| Formula | Space group | Case | Method | Remark | Result |
|---|---|---|---|---|---|
| the product complex of the gas-phase ligand exchange WBr5 + GeH4 → WHBr4 + GeH3Br | - | doublet | PW6B95-D3(BJ)//ωB97X-D3(BJ) | not checked against measurements; strong spin-orbit coupling is left out | H_rel (298 K, separated reactants as zero) -19.7 kJ/mol |
| amorphous InZnO_x (In/Zn = 2/1) | - | O atom (bonded to 3 In and 1 Zn at 2.02 to 2.43 Å), defect-free, quenched sample 4 | HSE06 on r2SCAN geometries | such values missed their lab check; a learned potential made the glass | ¹⁷O quadrupole coupling C_Q (eQV_zz/h) 1.97 MHz |
| amorphous mixed oxide of indium, gallium and zinc in the atomic proportions 2:3:1 | - | O atom (bonded to 2 In and 1 Ga; 2.76 Å from the defect) at interstitial H (charge -1; as H on metal; nearest metals In at 2.0 Å, In at 2.0 Å, Ga at 2.6 Å, Zn at 3.2 Å and In at 3.3 Å) | LAK on r2SCAN geometries | such values missed their lab check; a learned potential made the glass; usually not the lowest form at this charge | ¹⁷O quadrupole coupling C_Q (eQV_zz/h) 2.56 MHz |
| wurtzite AlN | P63mc | Zr on Al's site next to interstitial N, charge -1, spin 1/2, about C1 symmetry, nucleus: Al with 4 N at 1.76 to 1.91 Å, 3.36 Å from the atom with the most spin | r2SCAN on HSE06 geometries | this charge is never the stable one; the isotropic part lacks core polarization | ²⁷Al isotropic hyperfine coupling constant -18.6 MHz; ²⁷Al anisotropic hyperfine constant b (A∥ = a + 2b) 1.42 MHz |